Computed values

1. Na<sub>3</sub>AlF<sub>6</sub> (space group I4/mmm, No. 139), at 10 GPa: DFT (PBEsol) electron effective mass 0.59 m₀
2. SnGe5N8 (space group F-43m), on the lattice of SnSi5N8: DFT (PBEsol) electron effective mass 0.41 m₀
3. LiScNiSi (space group F-43m, No. 216): TASK electron effective mass 0.82 m₀
4. B7As3Sb4 (space group R3): DFT (PBEsol) electron effective mass 0.30 m₀
5. AgGaSe2O8 (space group C2/m), +3.6% uniaxial strain along [001], other dimensions held: HSE06 hybrid DFT electron effective mass 0.43 m₀
6. AgInSe<sub>2</sub> (space group P4<sub>2</sub>/m, No. 84): HSE06 hybrid DFT electron effective mass 0.42 m₀
7. Sr4ZnCdGe4O2S12 (space group P-4): r²SCAN+rVV10 electron effective mass 0.29 m₀
8. RbF (space group Fm-3m, No. 225), on the lattice of CsF: AM05 electron effective mass 0.51 m₀
9. scheelite-type SrMoO4 (space group I41/a), at 8 GPa: vdW-DF2 electron effective mass 2.68 m₀
10. PbI<sub>2</sub>, freestanding sheet, -1% biaxial strain in its plane: r2SCAN meta-GGA electron effective mass 0.28 m₀
11. Li4Sr4Bi3Sb (space group I4mm), -0.75% uniaxial strain along [100]: HSE06 hybrid DFT (remark: doubtful) electron effective mass 0.20 m₀
12. SnGeS<sub>2</sub>Se<sub>2</sub> (space group Cm, No. 8), +2% biaxial strain in the (100) plane: AK13 (remark: doubtful) electron effective mass 0.60 m₀
13. C<sub>16</sub>H<sub>11</sub>ClO (space group P1, No. 1), +2.25% uniaxial strain along [010], other dimensions held: HISS (remark: doubtful) electron effective mass 5.62 m₀
14. C<sub>4</sub>H<sub>6</sub>O<sub>2</sub> (space group P2<sub>1</sub>/c, No. 14): r²SCAN+D3(BJ) (remark: doubtful) electron effective mass 7.85 m₀
15. BaHSI (space group P6<sub>3</sub>mc, No. 186): PBEsol+D3(BJ) (remark: doubtful) electron effective mass 0.75 m₀
16. MgBi<sub>2</sub>O<sub>4</sub> (space group C2/m, No. 12): HSE06 hybrid DFT (remark: doubtful) electron effective mass 0.62 m₀
17. Cu<sub>2</sub>AgAsSeS<sub>3</sub> (space group Cm, No. 8): r2SCAN meta-GGA (remark: doubtful: the gap is so narrow that the bands may be inverted) electron effective mass 0.08 m₀
18. Lu2S2Te (space group Immm): r2SCAN meta-GGA (remark: doubtful) electron effective mass 0.35 m₀
19. orthorhombic tridymite (SiO2) (space group C2221), +1.8% shear strain between [001] and [100]: PBEsol+D3 electron effective mass 0.64 m₀ [experimental value: SiO2 (amorphous): electron mass = 0.5 m_e (film, tunnelling effective mass, thermally grown thin oxide, Fowler-Nordheim tunnelling)]
20. Li<sub>4</sub>H<sub>16</sub>Sb<sub>3</sub>PC<sub>4</sub>O<sub>12</sub> (space group P1, No. 1): r²SCAN+D3(BJ) electron effective mass 0.64 m₀
21. TaNbN<sub>2</sub> (space group Imm2, No. 44), -2% biaxial strain in the (001) plane: SCAN electron effective mass 0.42 m₀
22. Ca<sub>6</sub>HfS<sub>8</sub> (space group Fm-3m, No. 225), +3% uniaxial strain along [111]: r2SCAN meta-GGA electron effective mass 0.58 m₀
23. CO<sub>2</sub> (space group Pbcn, No. 60), at 1.5 GPa: DFT-LDA electron effective mass 1.33 m₀
24. NaYbO<sub>2</sub> (space group R-3m, No. 166): HSE06 hybrid DFT electron effective mass 0.39 m₀